First-principles data

At the r2SCAN ΔSCF on r2SCAN+rVV10 geometries level, an As atom (bonded to 3 H, and to Hf of the surface) of intact adsorbed AsH3 on HfO2(001) (monoclinic, aminated, 3.8 bridging NH2 + 3.8 bridging OH per nm²) (0.95 nm⁻² coverage) (remark: its lab check passed, but had no case like this; the surface is metastable, as it has a lower form; its calibration, in a metal, may not carry over) shows a core-level As 3d5/2 binding energy (from the vacuum level of the adsorbate-free surface, calibrated to one measured line) of 47.85 eV.
According to PBEsol ΔSCF on r2SCAN+rVV10 geometries, a surface As atom (bonded to H and 3 In; 0.4 Å below the adsorbate-free surface's top heavy atom) beside the adsorbed product of the step MeOH → OMe* + H* (MeOH dissociates at a bond to H) on clean (110) surface of InAs (0.64 nm⁻² coverage) (remark: its lab check passed, but had no case like this; its calibration, in a metal, may not carry over; the product may have lower forms) has a core-level As 3d5/2 binding energy (from the vacuum level of the adsorbate-free surface, calibrated to one measured line) of 45.99 eV.